Computed values

ordered Hf₀.₅Zr₀.₅S₂, two-dimensional (2D) nanosheet / DFT-PBE / calculated direct band gap 1.138 eV
monoclinic ordered In₀.₅Ga₀.₂₅Al₀.₂₅N (Cm, #8), [100] axis strained uniaxially by +2.25% / DFT-PBEsol / calculated direct band gap 0.612 eV